DFT results

VW3S8 (space group No. 25), neutral vacancy on the S sublattice (site 4 of 4), 24-atom cell, from the pure elements by PET-MAD-S 1.6 (machine-learned potential) (remark: doubtful: it includes the strain energy of another functional's geometry) => defect formation enthalpy ΔHf 3.39 eV
ordered Zr0.5Ti0.5N (space group No. 166), neutral H at an interstitial site, 32-atom cell, from the pure elements by PBE => defect formation enthalpy ΔHf 1.74 eV
α-hafnium, neutral lattice vacancy, 36-atom cell, from the pure elements by PET-OMat-S (machine-learned potential) => defect formation enthalpy ΔHf 2.32 eV; vs experiment: Hf (α (hcp), P63/mmc): vacancy formation energy = 2.45 eV
ordered Hf0.75Zr0.25O2 (space group No. 121), neutral vacancy on the O sublattice (next to 2 Hf), 24-atom cell, from the pure elements by PBE (remark: doubtful) => defect formation enthalpy ΔHf 6.06 eV
zinc(II) selenide (space group No. 119), neutral Zn self-interstitial, under +1.2% of biaxial strain in the (001) plane, 32-atom cell, Se-rich by WC (remark: doubtful: it includes the strain energy of another functional's geometry) => defect formation enthalpy ΔHf 3.88 eV
MoWS2Se2 (space group No. 187), neutral Se self-interstitial, 24-atom cell, from the pure elements by r2SCAN (remark: doubtful: it includes the strain energy of another functional's geometry) => defect formation enthalpy ΔHf 4.59 eV
Na3SbO3 (space group I-43m), neutral Sb vacancy, 28-atom cell, from the pure elements by PBEsol => defect formation enthalpy ΔHf 8.11 eV
lithium gallium telluride (space group No. 115), neutral Te self-interstitial, 32-atom cell, from the pure elements by PBEsol => defect formation enthalpy ΔHf 1.06 eV
AlLaBaO4 (space group No. 107), neutral vacancy on the Ba sublattice, 35-atom cell, from the pure elements by PBEsol => defect formation enthalpy ΔHf 8.08 eV
PtSe2, neutral Se-on-Pt antisite in a sheet, 36-atom cell, Se-rich by PET-OMAD-S (machine-learned potential) => defect formation enthalpy ΔHf 0.51 eV
Sb2Se2Te (space group R3m), neutral Sb-on-Se antisite (6-fold site), under +3% of biaxial strain in the (0001) plane, 35-atom cell, from the pure elements by MACE-MPA-0+D3(BJ) (machine-learned potential) => defect formation enthalpy ΔHf 1.02 eV
Al6P5As (space group No. 25), neutral vacancy on the P sublattice (site 2 of 3), 24-atom cell, from the pure elements by LDA (remark: doubtful: it includes the strain energy of another functional's geometry) => defect formation enthalpy ΔHf 4.33 eV
orthorhombic Sb2Se3 (space group Pnma), neutral Se vacancy (2-fold site), 40-atom cell, Sb-rich by PBE+D3(BJ) => defect formation enthalpy ΔHf 1.25 eV
WS2, neutral W vacancy in a sheet, under +1.2% of biaxial strain in its plane, 36-atom cell, W-rich by LDA (remark: doubtful: it includes the strain energy of another functional's geometry) => defect formation enthalpy ΔHf 7.05 eV
SnGeO4 (space group Pmn21), neutral O vacancy (next to 2 Ge and 1 Sn), 24-atom cell, from the pure elements by PBE (remark: doubtful: it includes the strain energy of another functional's geometry) => defect formation enthalpy ΔHf 3.55 eV
ω-tungsten diboride, neutral vacancy on the B sublattice (site 1 of 3), 48-atom cell, B-rich by PBEsol => defect formation enthalpy ΔHf 2.67 eV
L12 Pd3Ti, neutral vacancy on the Pd sublattice, 32-atom cell, Ti-rich by SevenNet-0 (machine-learned potential) => defect formation enthalpy ΔHf 0.64 eV
ordered GaSe0.5S0.5 (space group No. 187), neutral Se antisite on the Ga site (next to 1 Ga and 3 S), 32-atom cell, from the pure elements by PBE+D3(BJ) => defect formation enthalpy ΔHf 2.68 eV
AlGaO3 (space group No. 161), neutral vacancy on the Al sublattice, 40-atom cell, from the pure elements by PBEsol => defect formation enthalpy ΔHf 12.38 eV
ScB7N8 (space group No. 8), neutral vacancy on the N sublattice (site 7 of 8), 48-atom cell, from the pure elements by PBE+D2 (remark: doubtful: it includes the strain energy of another functional's geometry) => defect formation enthalpy ΔHf 8.07 eV
Cd4Mg2S5Te (space group P3m1), neutral Te vacancy, 48-atom cell, from the pure elements by SevenNet-l3i5 (machine-learned potential) => defect formation enthalpy ΔHf 2.32 eV
willemite-II silicon nitride, neutral H at an interstitial site, 28-atom cell, Si-rich by r2SCAN+D3(BJ) (remark: doubtful: it includes the strain energy of another functional's geometry) => defect formation enthalpy ΔHf 3.70 eV
SnHfTe4 (space group No. 82), neutral vacancy on the Hf sublattice, under -1.2% of biaxial strain in the (001) plane, 30-atom cell, from the pure elements by PBEsol (remark: doubtful: it includes the strain energy of another functional's geometry) => defect formation enthalpy ΔHf 2.00 eV
1T-titanium diselenide, neutral vacancy on the Se sublattice, 27-atom cell, Ti-rich by LDA => defect formation enthalpy ΔHf 0.54 eV